Simulation summary

Calculations on CuMg26O27 (space group I4/mmm, no. 139) with r²SCAN (remark: the magnetic order is undecided) yield a net magnetic moment μ of 0.0 μB per atom.
With r2SCAN+rVV10, we obtain for Sr2CuO2I (space group R-3m, no. 166) a net magnetic moment μ of 0.0 μB per atom.
With r²SCAN, we obtain for HfSi31 (space group I-43m, no. 217) a bulk modulus B of 92 GPa.
Calculations on NbSi31 (space group I-43m, no. 217) with r²SCAN yield a mean atomic volume of 20 A^3/atom.
Calculations on a (110) slab of inverse perovskite Ba3PbO (terminated at a different atomic plane) with r2SCAN+rVV10 yield a γ_surf of 0.9 J/m2.
Calculations on zinc blende ZnS (space group F-43m, no. 216) with HSE yield a calculated direct gap Eg^dir of 3.38 eV. Experiment gives ZnS (F-43m) a band gap of 3.84 eV (β, zincblende).
With HSE, we obtain for BaAlSiH (space group P3m1, no. 156) a calculated bandgap energy of 1.2 eV.
With HSE, we obtain for Ca15FeS16 (space group I4/mmm, no. 139) a calculated bandgap energy of 3.1 eV.
Calculations on CaIr2Si2 (space group I4/mmm) with r2SCAN+rVV10 yield a ρ_calc of 9.66 g/cm³, a formation energy with respect to competing phases of -118 meV/atom, an atomization energy per atom of 6.41 eV atom⁻¹ and a DOS(EF) of 0.26 per eV per atom.
With HSE, we obtain for Ca15CuS16 (space group I4/mmm, no. 139) a calculated bandgap energy of 1.5 eV.
Calculations on Zn3Ta2O8 (space group C2/c, no. 15) with r²SCAN yield a ρ_calc of 7.14 g/cm³, a formation energy with respect to competing phases of 0 meV/atom and an atomization energy per atom of 5.72 eV atom⁻¹.
With r2SCAN+rVV10, we obtain for LaSiBr (space group P-3m1) a formation enthalpy of -1.5 eV atom⁻¹.
Calculations on SrAlGeH (space group P3m1, no. 156) with r2SCAN+rVV10 yield a formation enthalpy of -0.6 eV atom⁻¹.
With r2SCAN+rVV10, we obtain for BaGaGeH (space group P3m1, no. 156) a calculated bandgap energy of 0.6 eV.
Calculations on Zn16PoS15 (space group I-43m, no. 217) with r²SCAN yield a mean atomic volume of 20 A^3/atom.
Calculations on interstitial B in beta-V2O5 (space group P21/m) with the study of a defect in HSE06 (on r2SCAN+rVV10's structures) yield a HSE06 energy separation between the deepest defect level and the nearest band edge of 0.93 eV.
Calculations on a (101) slab of D022 TiAl3 with r2SCAN+rVV10 yield a work function Φ of 4.4 eV.
Calculations on Ba2CuO2Cl (space group R-3m, no. 166) with r2SCAN+rVV10 yield a ρ_calc of 4.56 g/cm³, a formation energy with respect to competing phases of -11 meV/atom and an atomization energy per atom of 4.98 eV atom⁻¹.
Calculations on Ca15MnS16 (space group Im-3m) with r²SCAN yield a formation enthalpy of -2.4 eV atom⁻¹.
Calculations on ScAu2 (space group I4/mmm, no. 139) with r²SCAN yield a net magnetic moment μ of 0.0 μB per atom.
Calculations on Cu on Zn's site in CdZn3Se4 (space group P-43m) with the study of a defect (r2SCAN, against HSE06's band edges) yield a defect formation energy E_f (EF at midgap, most favorable chemical potentials) of 0.29 eV.
With r2SCAN+rVV10, we obtain for CaRhSn2 (space group Cmcm, no. 63) a mean atomic volume of 22 A^3/atom.
With r2SCAN+rVV10, we obtain for a (001) slab of tetragonal TaNi3 (ISPIN = 1) a γ_surf of 3.1 J/m2.
With r2SCAN+rVV10, we obtain for Heusler Cu2ZrAl (space group Fm-3m) a net magnetic moment μ of 0.0 μB per atom.